Computed values

compound & symmetry & case & method & remark & result \\
\hline
Hf3P & Cmcm & (010) surface, 5.1 Å film & HSE06 & - & density of states within about 0.2 eV of the Fermi level 0.817 states/eV per atom \\
Hf-Pd-Ag-In compound HfPdAgIn & F-43m, cubic & (110) surface, thickness t = 7.0 Å & MGGAC & doubtful & density of states within about 0.2 eV of the Fermi level 0.767 states/eV per atom \\
Pd$_2$AgSb (palladium silver antimonide) & - & (110)-oriented film, film thickness ~9 Å, plane indexed on the ordered lattice, Au replacing the outermost Ag atoms & BLYP & - & density of states within about 0.2 eV of the Fermi level 0.479 states/eV per atom \\
Ta3W2Mo & - & (100) film, about 8 Å thick (on the ordered crystal's own axes), with Co for the outermost W & r²SCAN & - & density of states within about 0.2 eV of the Fermi level 0.765 states/eV per atom; spin polarisation near the Fermi level -7.57 %; largest spin moment on one atom 1.645 μB \\